Simulation summary

When Pt3HfSi4 (Pm) (+2.4% [100] uniaxial strain) is calculated with SCAN, the density of states within about 0.2 eV of the Fermi energy is 0.450 states/eV per atom.

We ran PBE on Ni2IrFe (Pmm2) (+1% [010] uniaxial strain) and found that its density of states within about 0.2 eV of the Fermi energy is 1.193 states/eV per atom, its near-E_F spin polarization is -2.16 %, its maximum local spin moment is 2.862 μB, its elastic strain energy is 0.728 meV per atom and its stress along the uniaxial loading direction (positive for tension) is 1.882 GPa.

When Nb2Se3 (P21/m) is calculated with PBEsol, the density of states within about 0.2 eV of the Fermi energy is 0.510 states/eV per atom.

We ran PBEsol on CuCdSn2O6 (R3) (remark: doubtful: the run may have ended in a false, metastable or unconverged electronic or spin state) and found that its density of states within about 0.2 eV of the Fermi energy is 0.638 states/eV per atom and its maximum local spin moment is 0.000 μB.

We ran LDA on MoZrLi2O4 (P-6m2) and found that its density of states within about 0.2 eV of the Fermi energy is 0.651 states/eV per atom.

When NbZrHfN3 (P3m1) (+1.5% [0001] uniaxial strain) is calculated with PBEsol, the density of states within about 0.2 eV of the Fermi energy is 0.344 states/eV per atom and the stress along the uniaxial loading direction (positive for tension) is 5.081 GPa.

When NiCu4 (C2/m) (+3% biaxial strain in the (001) plane, other dimensions held) is calculated with LAK, the density of states within about 0.2 eV of the Fermi energy is 0.472 states/eV per atom.

We ran PBEsol on hexagonal dicobalt germanide and found that its density of states within about 0.2 eV of the Fermi energy is 1.056 states/eV per atom.

When δ-SnAu (-1% [1-100] uniaxial strain) is calculated with PBEsol, the density of states within about 0.2 eV of the Fermi energy is 0.322 states/eV per atom, the mean Fermi speed is 11.32 10⁵ m/s, the elastic strain energy is 0.275 meV per atom and the stress along the uniaxial loading direction (positive for tension) is -0.420 GPa.

We ran PBE on Ni3PtGeSi3 (Pm) (+3% [100] uniaxial strain) and found that its density of states within about 0.2 eV of the Fermi energy is 0.312 states/eV per atom.

We ran PW91 on ZnCuNiTi (P4mm) and found that its density of states within about 0.2 eV of the Fermi energy is 0.737 states/eV per atom and its mean Fermi speed is 3.050 10⁵ m/s.

When ZnGeN2 (P-6m2) (on the lattice of ZnSiN2) is calculated with PBE+D3(BJ), the density of states within about 0.2 eV of the Fermi energy is 0.273 states/eV per atom and the mean Fermi speed is 4.286 10⁵ m/s.

In the lab, unstrained FeCl2 (hexagonal, R-3m) shows an ordered moment of 4.4 μB (for Fe, neutron diffraction). When FeCl2 (ferrous chloride) (R-3m) (ε_biax = +1.5% in the (0001) plane, all other strains zero) is calculated with LDA (VWN), the density of states within about 0.2 eV of the Fermi energy is 0.914 states/eV per atom, the mean Fermi speed is 1.236 10⁵ m/s, the near-E_F spin polarization is -100 % and the maximum local spin moment is 3.500 μB.

We ran revPBE on orthorhombic PtSi (Pnma) (+3% uniaxial strain along [001], other dimensions held) and found that its density of states within about 0.2 eV of the Fermi energy is 0.278 states/eV per atom, its elastic strain energy is 10.87 meV per atom and its stress along the uniaxial loading direction (positive for tension) is 6.845 GPa.

We ran PBEsol on Ni3Pt3Ge2Si (Pm) (-1.5% isotropic strain within the (001) plane) and found that its density of states within about 0.2 eV of the Fermi energy is 0.256 states/eV per atom, its elastic strain energy is 4.215 meV per atom and its mean biaxial stress (tension positive) is -3.318 GPa.

We ran PBE on Ir4TaScLi2 (R-3m) and found that its density of states within about 0.2 eV of the Fermi energy is 0.446 states/eV per atom.